First-principles data

When an ordered monolayer of the sulfonic acid C10H5F17O3S (R-SO3H → RSO3* + H*, R = 1H,1H,2H,2H-perfluorodecyl, H* on a surface anion) on bare β-Ga2O3(010) (1.46 molecules per nm², 1 per cell) is calculated with r2SCAN+rVV10 on rev-vdW-DF2 geometries (remark: not checked against measurements; the uncoated surface has a lower, rebuilt form), the reaction energy per molecule (from the uncoated surface and the gas, negative if favourable) is -4.58 eV.
When an ordered monolayer of the thiol C7H8S (R-SH → RS* + H*, R = benzyl, H* on a surface anion) on pristine (10-10) surface of wurtzite ZnO (2.98 molecules/nm², 1 per cell) is calculated with BEEF-vdW on rev-vdW-DF2 geometries (remark: not checked against measurements), the reaction energy per molecule (from the uncoated surface and the gas, negative if favourable) is -2.03 eV.
When an ordered monolayer of C6H6O (R-OH → RO* + ½ H2, R = phenyl) on clean Al(111) (4.84 molecules/nm², 2 per cell) is calculated with optB88-vdW on rev-vdW-DF2 geometries (remark: not checked against measurements; a thicker slab binds a little more weakly), the reaction energy per molecule (from the uncoated surface and the gas, negative if favourable) is -1.69 eV.
We ran optB88-vdW on rev-vdW-DF2 geometries on an ordered monolayer of the thiol C6HF5S (R-SH → RS* + ½ H2, R = pentafluorophenyl) on clean (110) facet of RuAl (3.99 molecules/nm², 2 per cell) (remark: not checked against measurements; r2SCAN+rVV10's magnetism here may be an artefact; a packing with broken molecules is lower, so the layer may not last) and found that its reaction energy per molecule (from the uncoated surface and the gas, negative if favourable) is -2.30 eV.
When an ordered monolayer of the thiol C18H38S (R-SH → RS* + ½ H2, R = octadecyl) on pristine Ta-terminated θ-TaN (0001) surface (3.84 molecules/nm², 2 per cell) is calculated with optB88-vdW on rev-vdW-DF2 geometries (remark: not checked against measurements; the uncoated surface has a lower, rebuilt form), the reaction energy per molecule (from the uncoated surface and the gas, negative if favourable) is -4.95 eV.
We ran BEEF-vdW on rev-vdW-DF2 geometries on an ordered monolayer of the sulfonic acid C18H38O3S (R-SO3H → RSO3* + ½ H2, R = octadecyl) on clean W(110) (4.04 molecules/nm², 2 per cell) (remark: not checked against measurements) and found that its reaction energy per molecule (from the uncoated surface and the gas, negative if favourable) is -3.11 eV and its work function of the uncoated surface is 5.07 eV.
When an ordered monolayer of the amine C12H27N (R-NH2 → RNH2*, R = dodecyl) on bare AlN(10-10) (3.24 molecules per nm², 1 per cell) is calculated with r2SCAN+rVV10 on rev-vdW-DF2 geometries (remark: not checked against measurements; protons moved, so the layer isn't quite the equation's product), the reaction energy per molecule (from the uncoated surface and the gas, negative if favourable) is -3.53 eV.
We ran r2SCAN+rVV10 on rev-vdW-DF2 geometries on an ordered monolayer of the phosphonic acid C12H24F3O3P (R-PO(OH)2 → RPO3H* + ½ H2, R = 12,12,12-trifluorododecyl) on clean Au(111) (4.58 molecules/nm², 1 per cell) (remark: not checked against measurements; without the herringbone reconstruction) and found that its reaction energy per molecule (from the uncoated surface and the gas, negative if favourable) is -1.64 eV and its work function of the uncoated surface is 5.25 eV.
We ran r2SCAN+rVV10 on rev-vdW-DF2 geometries on an ordered monolayer of the silanetriol C11H27NO3Si (O-H* + R-Si(OH)3 → O-Si(OH)2R* + H2O, R = 11-aminoundecyl) on (0001) face of 4H-SiC fully covered with OH, one on each surface Si atom (3.49 molecules/nm², 2 per cell) (remark: not checked against measurements; on the hexagonally stacked one of this polytype's two terraces; the silanes aren't cross-linked) and found that its reaction energy per molecule (from the uncoated surface and the gas, negative if favourable) is -1.36 eV.
We ran optB88-vdW on rev-vdW-DF2 geometries on an ordered monolayer of the sulfonic acid C4H10O3S (R-SO3H → RSO3* + ½ H2, R = butyl) on clean Ta(110) (3.72 molecules/nm², 2 per cell) (remark: not checked against measurements) and found that its reaction energy per molecule (from the uncoated surface and the gas, negative if favourable) is -3.00 eV.
When an ordered monolayer of the phosphonic acid C18H39O3P (R-PO(OH)2 → RPO3H* + H*, R = octadecyl, H* on a surface anion) on bare rutile TiO2(110) (5.23 molecules per nm², 2 per cell) is calculated with optB88-vdW on rev-vdW-DF2 geometries (remark: not checked against measurements; sensitive to the slab's thickness; not every molecule is bonded to the surface; protons moved, so the layer isn't quite the equation's product), the reaction energy per molecule (from the uncoated surface and the gas, negative if favourable) is -4.06 eV.
We ran BEEF-vdW on rev-vdW-DF2 geometries on an ordered monolayer of the alcohol C8H18O (R-OH → RO* + ½ H2, R = octyl) on bare Ag(111) (5.56 molecules per nm², 2 per cell) (remark: not checked against measurements) and found that its reaction energy per molecule (from the uncoated surface and the gas, negative if favourable) is 0.22 eV and its work function of the uncoated surface is 4.65 eV.